calcium manganese phosphide CaMn2P2 (P-3m1), +1.5% uniaxial strain along [0001], other dimensions held by SevenNet-l3i5 (machine-learned potential) -> energy relative to the unstrained cell 1.311 meV/atom, uniaxial stress, positive in tension 1.638 GPa
CsIF6 (R-3), +2% biaxial strain in the (10-10) plane by PET-MAD-S 1.6 (machine-learned potential) -> energy relative to the unstrained cell 1.443 meV/atom, mean in-plane stress, positive in tension 0.586 GPa
AlGa2NP2 (I-4m2), -3% uniaxial strain along [001] by PET-OMAD-S+D3(BJ) (machine-learned potential) -> energy relative to the unstrained cell 4.192 meV/atom, uniaxial stress, positive in tension -2.736 GPa
VP4 (C2/c), -2.4% biaxial strain in the (100) plane, other dimensions held by PET-OMat-S (machine-learned potential) -> energy relative to the unstrained cell 13.88 meV/atom, mean in-plane stress, positive in tension -6.232 GPa
Rb2HOBr (P2_1/m), +0.5% uniaxial strain along [001] by r2SCAN -> energy relative to the unstrained cell 0.047 meV/atom, uniaxial stress, positive in tension 0.114 GPa
Sc2InGaO6 (P-3m1), -2% uniaxial strain along [0001] by PBEsol -> energy relative to the unstrained cell 3.707 meV/atom, uniaxial stress, positive in tension -4.705 GPa
HfO2 (Pca21), +3.6% shear strain between [100] and [010] by r2SCAN -> energy relative to the unstrained cell 6.154 meV/atom, shear stress 4.891 GPa
Ba2NF (R-3m), +0.8% biaxial strain in the (0001) plane by r2SCAN -> energy relative to the unstrained cell 0.860 meV/atom, mean in-plane stress, positive in tension 0.749 GPa
Sn2As2Te5 (P-3m1), +2% biaxial strain in the (0001) plane by LDA -> energy relative to the unstrained cell 5.822 meV/atom, mean in-plane stress, positive in tension 1.608 GPa
Pb3Sn2Se4Te (R3m), +6.75% shear strain between [0001] and [1-100] by HSE06 (remark: doubtful: the cells may differ in a second way, such as a distortion that only some of them made, so their differences needn't come from the stated change) -> energy relative to the unstrained cell 13.91 meV/atom, shear stress 2.511 GPa
scandium indium aluminum nitride ScInAl2N4 (P2/m), +2% biaxial strain in the (001) plane, other dimensions held by PBEsol -> energy relative to the unstrained cell 13.10 meV/atom, mean in-plane stress, positive in tension 10.32 GPa
AlGa3As3Sb (R3m), +3.6% shear strain between [0001] and [1-100] by PET-OMat-S+D3(BJ) (machine-learned potential) -> energy relative to the unstrained cell 3.161 meV/atom, shear stress 1.163 GPa
tetragonal BaO2 (I4/mmm), -0.75% uniaxial strain along [110] by CHGNet 0.3.0 (machine-learned potential) -> energy relative to the unstrained cell 0.394 meV/atom, uniaxial stress, positive in tension -0.925 GPa
Ga2Ag2S3Te (C2), +1.5% biaxial strain in the (010) plane by OFR2 -> energy relative to the unstrained cell 1.493 meV/atom, mean in-plane stress, positive in tension 0.859 GPa
ScSb2Se2S2Br (C2/m), -1% uniaxial strain along [010] by r2SCAN+D3(BJ) -> energy relative to the unstrained cell 0.683 meV/atom, uniaxial stress, positive in tension -0.871 GPa
HgCu2GeS2Te2 (Fmm2), +0.8% biaxial strain in the (010) plane by PET-OMat-S (machine-learned potential) -> energy relative to the unstrained cell 0.903 meV/atom, mean in-plane stress, positive in tension 0.749 GPa
ordered Sn0.5Ge2.5N4 (F-43m), +0.8% biaxial strain in the (001) plane by LDA -> energy relative to the unstrained cell 1.425 meV/atom, mean in-plane stress, positive in tension 2.796 GPa
indium aluminum nitride In2AlN3 (P3m1), -0.5% uniaxial strain along [0001] by AM05 -> energy relative to the unstrained cell 0.312 meV/atom, uniaxial stress, positive in tension -1.334 GPa
zinc oxide ZnO2 (Pa-3), +1% biaxial strain in the (110) plane by PBEsol+D3 -> energy relative to the unstrained cell 1.808 meV/atom, mean in-plane stress, positive in tension 2.982 GPa
La-Ir-Zn compound LaIrZn (P-6m2), +2.4% uniaxial strain along [1-100] by PET-MAD-S 1.6 (machine-learned potential) -> energy relative to the unstrained cell -2.045 meV/atom, uniaxial stress, positive in tension -1.195 GPa
Rb4KH5 (R-3m), -3% biaxial strain in the (0001) plane by PBEsol -> energy relative to the unstrained cell 3.914 meV/atom, mean in-plane stress, positive in tension -0.863 GPa
Al2PAs (P3m1), +3% uniaxial strain along [0001], other dimensions held by GFN1-xTB (tight binding) -> energy relative to the unstrained cell 7.840 meV/atom, uniaxial stress, positive in tension 3.792 GPa
MgSe2 (R-3m), +3.6% biaxial strain in the (0001) plane by PET-OMat-S (machine-learned potential) -> energy relative to the unstrained cell 15.55 meV/atom, mean in-plane stress, positive in tension 2.579 GPa
AlGaAsSb (Pmm2), -2.4% biaxial strain in the (001) plane by rSCAN -> energy relative to the unstrained cell 10.31 meV/atom, mean in-plane stress, positive in tension -2.674 GPa
Al4CO4 (Cmc21), -0.5% biaxial strain in the (001) plane by r2SCAN -> energy relative to the unstrained cell 0.502 meV/atom, mean in-plane stress, positive in tension -1.304 GPa
ordered In0.8Ga0.2Sb (Imm2), +2.4% biaxial strain in the (001) plane, other dimensions held by PBEsol -> energy relative to the unstrained cell 10.99 meV/atom, mean in-plane stress, positive in tension 2.092 GPa
NaBC (P6_3/mmc), -1.5% biaxial strain in the (0001) plane by LDA -> energy relative to the unstrained cell 8.012 meV/atom, mean in-plane stress, positive in tension -9.719 GPa
magnesium cadmium mercury telluride MgCd2Hg2Te5 (R3m), +2% biaxial strain in the (0001) plane by PBEsol -> energy relative to the unstrained cell 5.918 meV/atom, mean in-plane stress, positive in tension 1.355 GPa
HfZrRu2Sb2 (P-4m2), +2.4% uniaxial strain along [110] by MACE-MPA-0 (machine-learned potential) -> energy relative to the unstrained cell 6.625 meV/atom, uniaxial stress, positive in tension 4.139 GPa
Mg3ZnO4 (Cmmm), +2.4% biaxial strain in the (001) plane by PBEsol -> energy relative to the unstrained cell 11.02 meV/atom, mean in-plane stress, positive in tension 8.065 GPa
Cs2SiS3 (C2/m), -0.75% uniaxial strain along [010] by PBEsol -> energy relative to the unstrained cell 0.188 meV/atom, uniaxial stress, positive in tension -0.252 GPa
Al2BAs3 (P3m1), +1% uniaxial strain along [0001] by LDA -> energy relative to the unstrained cell 1.026 meV/atom, uniaxial stress, positive in tension 1.796 GPa